## surface reaction SiHF_ads → SiH_ads + F_ads on tetragonal MoSi2(110) terminated by both Mo and Si atoms
harmonic transition-state theory on r2SCAN+rVV10//rev-vdW-DF2 results
remark: the same calculation in rev-vdW-DF2 missed its lab check on barriers
log10 of the forward rate constant in s⁻¹ (200 °C): 3.4
log10 of the forward rate constant in s⁻¹ (300 °C): 5.0
log10 of the forward rate constant in s⁻¹ (400 °C): 6.2
log10 of the backward rate constant in s⁻¹ (300 °C, per site at unit coverages): 7.5

## cyclo[C(CHCH)CHCHCHCH](ads) + O(ads) → cyclo[C(CCH)CHCHCHCH](ads) + OH(ads) on Mo(110)
harmonic transition-state theory on r2SCAN+rVV10//rev-vdW-DF2 results
remark: the same calculation in rev-vdW-DF2 missed its lab check on barriers
log10 of the forward rate constant in s⁻¹ (200 °C, per site at unit coverages): -4.6
log10 of the forward rate constant in s⁻¹ (300 °C, per site at unit coverages): -1.5
log10 of the forward rate constant in s⁻¹ (400 °C, per site at unit coverages): 0.7
log10 of the backward rate constant in s⁻¹ (300 °C, per site at unit coverages): 4.6

## reaction Ru(cyclo[C(CHCH3)CHCHCHCH])(EtCp)* → Ru(EtCp)* + cyclo[C(CHCH3)CHCHCHCH]* on Ru(10-11)
harmonic transition-state theory on optB88-vdW//rev-vdW-DF2 results
remark: the same calculation in rev-vdW-DF2 missed its lab check on barriers; close to its periodic image, so may depend on the cell's size; no saddle, and the path may rise further
log10 of the forward rate constant in s⁻¹ (200 °C): 1.0
log10 of the forward rate constant in s⁻¹ (300 °C): 3.3
log10 of the forward rate constant in s⁻¹ (400 °C): 4.8
log10 of the backward rate constant in s⁻¹ (300 °C, per site at unit coverages): -3.9

## the reaction Al(CH3)* + H* → Al* + CH4* on Al-terminated θ-CuAl2(001)
harmonic transition-state theory on rev-vdW-DF2 results
remark: this method missed its lab check on barriers; a lower minimum lies just before the saddle
log10 of the forward rate constant in s⁻¹ (200 °C, per site at unit coverages): -3.0
log10 of the forward rate constant in s⁻¹ (300 °C, per site at unit coverages): -0.4
log10 of the forward rate constant in s⁻¹ (400 °C, per site at unit coverages): 1.5